DFT results

gas-phase oxidative addition of CH3CH2I to Mo(CH2CHCHCH2)2 to form Mo(CH2CHCHCH2)2(C2H5)I; PW6B95-D3(BJ)//ωB97X-D3(BJ) (remark: the same calculation in ωB97M-V missed its lab check on activation energies; backside and radical paths weren't searched); Δ‡H at 298 K (singlet PES, referenced to separated reactants) -5.9 kJ mol⁻¹
a free-standing (001) film of 3 cation layers cut from α-PbO2-type (Pbcn) SnO2, indexed on a 4.7 × 5.7 × 5.2 Å cell, bare; r2SCAN+rVV10 (remark: this method missed its lab check); cation layer 1–2 spacing change vs. bulk (layer 1 at surface, avg. of both sides) 0.0 %
α-cristobalite SiO2(101) with a single-silanol density of 4.9 nm⁻², reaction O-WF5* + glycol → O-WF4(OCH2CH2OH)* + HF (co-reactant's ligand exchange; following O-H* + WF6 → O-WF5* + HF; the grafted W is bonded to one O of the surface), 1.63 nm² cell; r2SCAN+rVV10; ε_HOMO of the starting slab relative to the vacuum level -8.51 eV; vacuum-aligned lowest empty level of the slab before the surface reaction -5.16 eV; Δμz per cell at the TS relative to the surface before reaction (z along the outward normal) -0.04 e Å
bimolecular gas-phase exchange RuF5 + TiCl4 → RuClF4 + TiCl3F; collision theory for hard spheres 5 Å across (remark: not checked against measurements; no saddle was found, and the real rate may be far lower; one step's saddle wasn't found in DFT); upper-bound log₁₀[k∞(100 °C)/(cm³ molec⁻¹ s⁻¹)] -9.6; upper-bound log₁₀[k∞(200 °C)/(cm³ molec⁻¹ s⁻¹)] -9.6; upper-bound log₁₀[k∞(300 °C)/(cm³ molec⁻¹ s⁻¹)] -9.6; upper-bound log₁₀[k∞(400 °C)/(cm³ molec⁻¹ s⁻¹)] -9.5
magnesium oxide, H_i-Ga_Mg, charge -1, spin 1/2, about C3v symmetry, nucleus: Mg with 6 O at 1.94 to 2.13 Å, 4.21 Å from the atom with the most spin, mean of 3 alike; PBEsol on HSE06 geometries (remark: this charge is never the stable one; the isotropic part lacks core polarization); ²⁵Mg Fermi contact term a_iso -3.63 MHz; ²⁵Mg axial hyperfine parameter b (A∥ = a + 2b) -0.12 MHz
amorphous indium gallium zinc oxide with an atomic ratio of In:Ga:Zn = 4:1:1, O atom (neighbours In at 2.13 Å (which has 5 O), In at 2.16 Å (5 O), In at 2.29 Å (6 O), In at 2.49 Å (6 O); 3.67 Å from the defect) at an O vacancy holding one H (charge +1; as H on metal; the missing O was bonded to 3 In; nearest metals In at 2.1 Å, In at 2.2 Å, In at 2.9 Å, In at 3.7 Å and In at 3.7 Å); r2SCAN (remark: such values missed their lab check; a learned potential made the glass); C_Q (e²qQ/h) of ¹⁷O -1.93 MHz; asymmetry ηQ of the quadrupole coupling tensor 0.29
H-terminated Ge(100)-(2×1) (one H per dimer atom), ordered monolayer of the alkene C14H12 (Ge-H* + R-CH=CH2 → Ge-CH2CH2R*, R = biphenyl-4-yl), 3.13 molecules per nm², 2 per cell; optB88-vdW on rev-vdW-DF2 geometries (remark: not checked against measurements); monolayer formation energy per molecule from the uncoated substrate and the vapor (negative values favorable) -2.07 eV
bare Pd(111), O atom (in C5MoO5; bonded to C; O-C 1.14 Å) of reacted Mo(CO)6 (split into C5MoO5 (on Pd) and CO (on Pd)), coverage 0.95 per nm²; r2SCAN ΔSCF on r2SCAN+rVV10 geometries (remark: not checked against measurements; other products may be lower); initial-state part of the O 1s shift (relative to O bonded to C in gaseous hexacarbonylmolybdenum, after adding the adsorbate-free surface's work function) 0.07 eV
V_In defect in the vicinity of the interface between Al2O3 and the As-terminated (001) surface of In0.5Ga0.5As, 5.4 Å into the In0.5Ga0.5As from interface 2, the lower As-terminated (001) face of In0.5Ga0.5As against Al2O3, at a site bonded to 4 As; HSE06 (remark: one site in one model; the defect moves or rebonds away from this site; this method missed its lab check; includes rebonding); offset ΔQ of the potential energy minima in the configuration coordinate diagram, +3/+1 35.1 amu^½ Å
a-Ga-Zn-O (cation ratio Ga:Zn = 2:1), Ga atom (bonded to 4 O; 3.15 Å from the defect) at an O vacancy holding one H (charge +1; as H on metal; the missing O was bonded to 2 Ga and 1 Zn; nearest metals Ga at 1.7 Å, Zn at 3.0 Å, Ga at 3.0 Å, Ga at 3.2 Å and Ga at 3.5 Å); r2SCAN (remark: not checked against measurements; a learned potential made the glass; includes a lasting rearrangement of the glass; without the cell's charged background, about 0.2 eV higher per unit of positive charge; with the core hole its sign may differ); initial-state ΔBE(Ga 1s) vs. the Ga mean in the defect-free film 0.10 eV; initial-state Ga 1s core-level binding energy shift relative to the same atom in the defect-free structure 0.47 eV
clean NiSi(010) surface (indexed in Pnma with b as the shortest axis), surface Si atom (bonded to 4 Ni and Si, and to C of the adsorbate; 0.2 Å above the adsorbate-free surface's top heavy atom) beside intact adsorbed HCHO, coverage 0.89 per nm²; r2SCAN ΔSCF on r2SCAN+rVV10 geometries (remark: its lab check passed, but had no case like this; the thin slab distorts; the surface is metastable, as it has a lower form); Si 2p3/2 BE (vs. EF, one-point calibration to experiment) 99.22 eV; EB(Si 2p3/2) − EB(substrate Si 2p3/2) -0.34 eV; ΔBE_initial(Si 2p3/2) vs. substrate peak -0.43 eV; relaxation contribution to the Si 2p3/2 chemical shift with respect to the substrate peak 0.09 eV
SiO2 on the polar faces of Al0.25Ga0.75N, O atom (bonded to 1 Si at 1.60 Å and 1 Ga at 1.81 Å with an angle of 120°; 3.1 Å from the defect's centre; 0.9 Å into the amorphous SiO2 from the interface at the metal face (0001) of Al0.25Ga0.75N) at a Ga dangling bond (backed by three N) (charge 0; spin moment 1 μB; 0.5 Å into the Al0.25Ga0.75N from the interface at the metal face (0001) of Al0.25Ga0.75N) in a stack; PBEsol ΔSCF on HSE06 geometries (remark: atoms' shifts narrowly missed their lab check; one small model of the interface; the mean of any spin-split line); O 1s binding energy shift with respect to the same atom without the defect 0.01 eV
the reaction SiH2I2* → SiHI2* + H* on Si-terminated NiSi2(111) precovered with 15.6 Si per nm², 1.15 nm² cell; harmonic transition-state theory on RPBE//rev-vdW-DF2 (remark: a lower path, on which other bonds change too, may exist; only an estimate, as no saddle converged; the reactant is unbound in this method, so this means little); log10 k_fwd (s⁻¹) at 200 °C 4.9; log10 k_fwd (s⁻¹) at 300 °C 6.1; log10 k_fwd (s⁻¹) at 400 °C 6.9
4H-SiC (P63mc), Mg on Si's site next to Si on C's site, on the hexagonal site of Si and the quasi-cubic site of C, net spin 2 μB at charge +2 and 1 μB at charge +1, in a metastable form at charge +2; HSE06 (remark: it has rearranged away from the named sites; one charge is never the lowest (negative U)); generalized coordinate change ΔQ, charge states +2/+1 2.32 amu^½ Å; ΔR_max between charge states +2 and +1 0.31 Å
F/MoSi2(112) (tetragonal, Si-terminated), the most weakly bound atom of an adsorbed layer of 9.7 F atoms/nm² (8 per cell), with the others left on the surface, most stable site; rev-vdW-DF2; F height above the topmost atoms of the clean surface 2.13 Å; shortest F–Si distance 1.61 Å; distance d_F–F to the nearest neighbouring F of the overlayer 2.48 Å; net Bader charge of F -0.81 e
amorphous In-Zn oxide (In:Zn = 1:1), O atom (bonded to 1 In and 3 Zn at 1.93 to 2.15 Å), defect-free, quenched sample 6; HSE06 on r2SCAN geometries (remark: such values missed their lab check; a learned potential made the glass); C_Q (e²qQ/h) of ¹⁷O 1.61 MHz
single La impurity atom in a borosilicate glass of composition four B to 15 Si, charge 0, mean over cells' lowest sites; r2SCAN (remark: this method missed its lab check; the glass is a bond-switching model); minimum interatomic distance to La 2.18 Å
manganese-doped germanium (Fd-3m) with a substitutional dopant concentration of 6.8×10²⁰ cm⁻³ (1.56 at.%), periodic array of neutral dopants, at the undoped r2SCAN lattice, no spin-orbit coupling, conduction band edge taken at L; LAK on r2SCAN geometries (remark: not checked against measurements; its carriers are neither clearly free nor bound; the valence band edge is ill-defined); doping-induced shift of the lowest level of the split valence band edge (majority spin) -0.471 eV; weight of the valence band maximum (VBM) state in its lowest split level, majority spin 37 %; energy of the second-lowest majority-spin VBM-derived level relative to the undoped VBM 0.503 eV; 2nd-lowest Ev sublevel spectral weight (majority spin) 60 %
gas-phase abstraction Ni(Me-amd)2 + H → Ni(CH3NC(CH2)NCH3)(Me-amd) + H2, Me-amd: N,N'-dimethylacetamidinate; ωB97X-D3(BJ); ΔSr(T = 298 K, P = 1 bar) 28.8 J/(mol K); vibrational zero-point term in ΔrH -10.8 kJ mol⁻¹
anatase titanium dioxide (I41/amd), Cr_Ti defect, charge +2, spin 1, about Cs symmetry, nucleus: O with 1 Cr at 1.78 Å and 2 Ti at 2.02 Å, 1.78 Å from the atom with the most spin; HSE06 (remark: a lower, rearranged state exists; the ground state is unsure); ¹⁷O A-tensor eigenvalue of smallest magnitude 3.23 MHz; intermediate-magnitude principal value of the ¹⁷O hyperfine tensor -5.57 MHz; ¹⁷O A-tensor eigenvalue of largest magnitude 10.1 MHz; core-polarization contribution to the ¹⁷O isotropic hyperfine coupling constant -2.77 MHz
ZrB2 (P6/mmm), dissolved Na, rich limits set by the pure elements or spontaneous vacancies, ignoring other compounds; optB86b-vdW on r2SCAN geometries (remark: the same calculation in r2SCAN missed its lab check; may not be converged with the cell's size; this route is in doubt); equilibrium activation energy for diffusion by the Zr vacancy mechanism, relative to its most stable site (Zr-rich limit) 10.74 eV; B-rich equilibrium activation enthalpy of diffusion via V_Zr, with its most stable site as the zero of energy 7.58 eV
AlCl3 adsorbed on the Al-terminated Al3Ta(110) surface precovered with 17.2 Al atoms/nm², 1.4 nm² cell; r2SCAN+rVV10//rev-vdW-DF2 (remark: the same calculation in rev-vdW-DF2 missed its lab check on clean surfaces); adsorption energy (negative values indicate binding) -1.21 eV; adsorption energy difference from the bare surface (positive if weaker) 1.22 eV
bare monoclinic ZrO2(-111), one impact of a neutral 25 eV Ar atom, incident along the normal, aimed at a point 0.1 Å from the highest Zr atom, on a line that passes 1.71 Å from O at the top and 0.10 Å from Zr 0.9 Å below the top, slab at 0 K, depths below the host's highest atom, negative above it; r2SCAN molecular dynamics (remark: one trajectory, not a mean); net potential-energy increase ΔEp after 1.2 fs -0.02 eV; net potential-energy increase ΔEp after 7.1 fs -0.04 eV; net potential-energy increase ΔEp after 13 fs 0.05 eV; net potential-energy increase ΔEp after 18.9 fs 1.00 eV; net potential-energy increase ΔEp after 24.9 fs 7.52 eV; net potential-energy increase ΔEp after 30.2 fs 18.16 eV
atomic oxygen occupying a subsurface interstice of the stepped Ir(211) facet, the most weakly bound atom of an adsorbed layer of 5.5 O atoms/nm² (4 per cell), with the others left on the surface, most stable site 2.15 to 4.3 Å deep; BEEF-vdW on rescaled rev-vdW-DF2 geometries (remark: the same calculation in rev-vdW-DF2 missed its lab check on pure metals); energy relative to the adsorbed state O* 3.27 eV
hexagonal lanthanum oxide, Fe_La defect, charge +2, spin 7/2, about Cs symmetry, nucleus: Fe with 4 O at 1.91 Å, part of the defect and with the most spin; r2SCAN on HSE06 geometries; net spin within the atom's Voronoi cell 4.073 electrons
aqueous oxidation of the Si-Sb bond of SiH2(OH)-SbH2 (a cluster model of antimony-doped silicon) by ClO⁻, 3 further explicit waters, etchant at 1 mol/L, a second alternative to the lowest path found, multistep oxidation; ωB97M-V/SMD//B3LYP-D4 (remark: this method missed its lab check; only the oxidant's O transfer was searched, and its Cl transfer may be much faster); Gibbs free energy barrier at 25 °C (largest rise from the reactants or any preceding minimum) 37.1 kJ mol⁻¹
a-In-Zn-O (cation ratio In:Zn = 5:1), O atom (bonded to 3 In; 3.11 Å from the defect) at interstitial H (charge +1; as a hydroxyl; nearest metals In at 2.6 Å, In at 2.7 Å, In at 2.7 Å, In at 2.8 Å and In at 2.8 Å); r2SCAN (remark: not checked against measurements; a learned potential made the glass; without the cell's charged background, about 0.2 eV higher per unit of positive charge; with the core hole its sign may differ); initial-state ΔBE(O 1s) vs. the O mean in the defect-free film -0.30 eV; initial-state O 1s core-level binding energy shift relative to the same atom in the defect-free structure -0.07 eV
amorphous Si3N4 surface terminated with 4.3 NH2 and 4.3 NH per nm², etch step (*N)3Si(NH2) + HF(g) → (*N)2SiF(NH2) + *NH (HF breaking the Si-N back bond, with a neighbouring group of the surface as the proton's relay), at the Si that starts bonded to N at 1.72, N at 1.75, N at 1.77 and N at 1.77 Å, whose 1.77 Å bond breaks, 1.16 nm² cell; r2SCAN+rVV10 (remark: one patch of a glass that a learned potential made; one site of one small amorphous model; the surface is metastable, as it has a lower form); zero-point energy term in the adsorption energy of the pre-reaction complex 0.09 eV
EtSH adsorbed on diamond(111), with one H on each top C atom, coverage 1.14 per nm², intact; rev-vdW-DF2//r2SCAN+rVV10 (remark: not checked against measurements); E_ads (negative for stable adsorption) -0.27 eV
clean Mo(100) + 2.5 Cl/nm², recoil ejection of MoCl from the surface, kick along the outward normal to the group MoCl as a whole with ligands that it shared with its neighbours, which has 9 Mo-Mo and 1 Cl-Mo bonds to the surface and whose Mo lies 2.12 Å below the highest atom, 0.79 nm² cell at 0 K, one trajectory after a recoil of 8.093 eV; r2SCAN molecular dynamics; outward z-displacement of MoCl at time 15.98 fs 0.53 Å; outward z-displacement of MoCl at time 33.83 fs 1.05 Å; outward z-displacement of MoCl at time 54.13 fs 1.56 Å; outward z-displacement of MoCl at time 77.26 fs 2.05 Å; outward z-displacement of MoCl at time 102.59 fs 2.51 Å; outward z-displacement of MoCl at time 137.41 fs 3.04 Å
the gas-phase dissociation BCl2(hfac)⁻ → BCl2 + hfac⁻, hfac: hexafluoroacetylacetonato; ωB97M-V//ωB97X-D3(BJ) (remark: not checked against measurements); 0 K dissociation energy 4.59 eV
solid C7H20BNOSi (SMILES [BH3-][N+]1([Si](C)(C)C)CCOCC1), molecular crystal, space group P21/c, 4 formula units per primitive cell; rev-vdW-DF2 (remark: this method missed its lab check on differences between like compounds; this functional's sublimation energies depend on the pseudopotentials); electronic sublimation energy (no vibrational corrections) 107.7 kJ mol⁻¹; latent heat of sublimation at 298 K 102.3 kJ mol⁻¹; crystal dissociation energy into unrelaxed monomers 110.2 kJ mol⁻¹; energy change on relaxing an isolated molecule from its crystal geometry -2.6 kJ mol⁻¹